First-principles data

compound	space group	case	method	remark	substitutional energy [eV]
Ti<sub>2</sub>AgAl<sub>3</sub>	C2/m	gold-for-silver substitution, 1 in every 6 substituted	HSE06	-	-0.9
hexagonal cadmium telluride	-	germanium-for-tellurium substitution, 1 in every 18 substituted	r2SCAN	-	3.3
Mg<sub>2</sub>Zn<sub>5</sub>O<sub>7</sub>	C2/m	indium-for-zinc substitution (site 1 of 3), 1 in every 15 substituted	mBEEF	doubtful: it includes the strain energy of another functional's geometry	1.7
monoclinic strontium orthosilicate	-	hafnium-for-strontium substitution (8-fold site), 1 in every 8 substituted	BLYP	doubtful: it includes the strain energy of another functional's geometry	4.7
monoclinic lanthanum tantalate	-	niobium-for-tantalum substitution, 1 in every 4 substituted	rMS-RPBEl	doubtful: it includes the strain energy of another functional's geometry	0.5
ordered InAs<sub>0.5</sub>Sb<sub>0.5</sub>	P4/nmm	sulfur-for-arsenic substitution, 1 in every 8 substituted	PET-MAD-S 1.6 (machine-learned potential)	-	-0.5
chalcopyrite ZnGeP2	I-42d	Ni substituting for Zn, 1 in 8	PBEsol	doubtful	0.5
ordered Cs<sub>1.5</sub>K<sub>0.5</sub>S	P-4m2	selenium-for-sulfur substitution, 1 in every 8 substituted	r2SCAN	-	-0.1